Calculated properties

With PBE0-D3(BJ), we obtain for the gas-phase reaction Al(N(CH3)2)3 → Al(N(CH3)2)2 + N(CH3)2 (remark: not checked against measurements) a ΔH_rxn at 298 K of 364.7 kJ/mol and an entropy change of the reaction at 298 K and 1 bar of 207 J/(mol K).
Calculations on the gas-phase dissociative electron attachment e⁻ + ZnMe(OSiMe3) → ZnMe⁻ + OSiMe3 with ωB97M-V//ωB97X-D3(BJ) (remark: not checked against measurements) yield a 0 K thermochemical threshold energy of 3.79 eV.
With B3LYP-D4/C-PCM with no outer waters, we obtain for the aqueous species Mn(NH3)6³⁺ (octahedral, S = 2) a r(N–H) for the most positive H of 1.026 angstrom, a zero-point vibrational energy (ZPVE) of 608.4 kJ/mol, a Mn–L sym. str. harmonic freq. of 436 cm^-1 and a coordination number of Mn of 6.
Calculations on substitutional W_Zr defect at the (010) 180° domain wall of Pca2_1 ZrO2 (tetragonal mode in antiphase across the wall, in-register polar layers (Pbca-like), +2 charge state, defect position (0, 0, 0) in nonpolar parent cell units, one defect every 54 Å² of wall) with LDA on r2SCAN+rVV10 geometries (remark: not checked against measurements; uncorrected for its images' field, which can attract the wall) yield a defect–wall interaction energy, with attraction counted as positive of -0.009 eV and a defect energy offset between the two domains, magnitude of 0.002 eV.